VCaS<sub>3</sub> (space group #62); LDA; net moment: 0.20 μB/atom
SnVF5 (space group Immm), spins ferromagnetic; HSE06 (remark: doubtful: it includes the strain energy of another functional's geometry); energy of formation: -2.86 eV/atom
Ga<sub>3</sub>AlS<sub>4</sub>Cl<sub>4</sub> (space group #8); HSE06+D3; density: 2.853 g/cm³; mean distance to the nearest neighbour: 2.174 Å; lattice constant a: 10.56 Å; lattice constant b: 7.322 Å; lattice constant c: 7.622 Å; β of the conventional cell: 90.04 °
MnGeSe<sub>4</sub> (space group #12), alternating spin-up and spin-down (110) planes; LDA; density of states within about 0.4 eV of the Fermi level: 0.485 states/eV per atom; largest spin moment on one atom: 3.123 μB